First-principles data

- 2H-tantalum disulfide: RPA@r2SCAN energy per atom referenced to the P-6m2 structure -1.53 meV/atom
- SrAuBi (space group R3m): TM (remark: doubtful: it includes the strain energy of another functional's geometry) energy per atom referenced to the P-6m2 structure 5.74 meV/atom
- As1 Au1 Ca1 (space group P-62m): LDA (VWN) (remark: doubtful: it includes the strain energy of another functional's geometry) energy per atom referenced to the P-6m2 structure -6.49 meV/atom